Computed values

The (101) surface of MgLiN [P42/mmc] (thickness t = 11.5 Å) was studied in GGA-PBEsol, where its ionization energy equals 3.26 eV. Within PBEsol+D3(BJ), a two-dimensional (2D) nanosheet of Bi2Sb2S3Te3 [Cm] (2 monolayers) is found to have an ionization energy of 5.12 eV. Within GGA-PBE, the (11-20) surface of MnCdS2 [R3m] (thickness t = 8.2 Å) (remark: not the ground state) is found to have an ionization energy of 4.86 eV. A sheet of GeBi2Te4 [R-3m] (1 layer) was studied in rVV10, where its ionization energy equals 5.37 eV. Within r²SCAN, the (100) surface of SnGeSi [Ima2] (film thickness: 6.2 Å, termination: H) is found to have an ionization energy of 4.77 eV. A two-dimensional (2D) nanosheet of WMo3S4Se4 [R3m] (2 monolayers) was studied in PBE+D3(BJ) (remark: doubtful), where its ionization energy equals 4.45 eV. A two-dimensional (2D) nanosheet of Sn2SeS3 was studied in GGA-PBEsol, where its ionization energy equals 6.54 eV. Within GGA-PBE, a two-dimensional (2D) nanosheet of MoWS2Se2 (remark: doubtful) is found to have an ionization energy of 5.91 eV. The (11-20) surface of AlIn2P3 [P3m1] (thickness t = 6.2 Å) was studied in GGA-PBE, where its ionization energy equals 5.43 eV. The (010) surface of Nb2AsP [Pc] (14.5 Å film) was studied in GGA-PBE, where its ionization energy equals 4.04 eV. The (11-20) surface of InLiAsCl [R3m] (thickness t = 8.4 Å) was studied in SCAN, where its ionization energy equals 5.40 eV. A two-dimensional (2D) nanosheet of Hf3S5Se [Cm] (2 monolayers) was studied in r²SCAN+D3(BJ), where its ionization energy equals 6.39 eV. Within PBE+D3(BJ), a sheet of CuI [P3m1] (1 layer) is found to have an ionization energy of 4.73 eV. In experiments on CuI (F-43m), the ionisation energy is 6 eV (photoemission threshold). Within r²SCAN+rVV10, a sheet of MoPtS3Se [Pm] (2 layers) (remark: doubtful) is found to have an ionization energy of 5.91 eV. The (100) surface of BiBaO2Cl [Cmcm] (thickness t = 11.6 Å) was studied in GGA-PBE, where its ionization energy equals 6.02 eV. A two-dimensional (2D) nanosheet of MoWO6 [Pmc21] (2 monolayers) was studied in HSE06@PBE (remark: doubtful), where its ionization energy equals 9.96 eV. Within PBEsol+D3(BJ), the (100) surface of ZnLiKS2 [I-4m2] (thickness t = 3.9 Å) is found to have an ionization energy of 4.78 eV. Within GGA-PBE, the (010) surface of Sr2ZnWO6 [P21/c] (5.7 Å film) is found to have an ionization energy of 5.21 eV. Within r²SCAN+D3(BJ), the (11-20) surface of 2H-InCuO2 [P63/mmc] (thickness t = 8.3 Å) is found to have an ionization energy of 4.56 eV. The (010) surface of Sn2STe [Cm] (6.4 Å film) was studied in HSE06@PBE (remark: doubtful: the step to a band edge, which was taken from another method's bands, may not hold here), where its ionization energy equals 4.44 eV. The (010) surface of AlGaTlP3 [Imm2] (thickness t = 8.0 Å) was studied in HSE06@PBE, where its ionization energy equals 5.58 eV. A two-dimensional (2D) nanosheet of AlAgCl4 [C2/m] (layer count 1) was studied in rev-vdW-DF2, where its ionization energy equals 6.56 eV. A two-dimensional (2D) nanosheet of PbGeS3 [P21/c] (2 monolayers) was studied in DFT-LDA, where its ionization energy equals 5.88 eV. The (010) surface of AlGaInSb3 [Imm2] (thickness t = 8.9 Å) was studied in HSE06@PBE, where its ionization energy equals 4.89 eV. Within optB86b-vdW, a two-dimensional (2D) nanosheet of GeBiSbTe4 [R3m] (2 monolayers) (remark: doubtful) is found to have an ionization energy of 4.87 eV. Within r²SCAN, the (110) surface of chalcopyrite BeSnAs2 [I-42d] (4.0 Å film) is found to have an ionization energy of 5.37 eV. Within rSCAN, a (001) thin film of CsI (ca. 12 Å thick, outermost cesium exchanged for rubidium) is found to have an ionization energy of 5.86 eV. Within HSE06@PBE, the (001) surface of HfO2 [Pbca] (15.1 Å film) is found to have an ionization energy of 8.35 eV. A (111) thin film of SrH2 (ca. 10 Å thick, outermost hydrogen exchanged for bromine) was studied in r²SCAN, where its ionization energy equals 7.02 eV. The (100) surface of ScCsF4 [I-4m2] (thickness t = 4.1 Å) was studied in GGA-PBE, where its ionization energy equals 7.75 eV. The (010) surface of ZrHfO4 [P21/m] (thickness t = 5.4 Å) was studied in HSE06@PBE, where its ionization energy equals 6.99 eV. The (11-20) surface of Sc3AlN4 [R-3m] (4.7 Å film) was studied in SCAN, where its ionization energy equals 3.52 eV.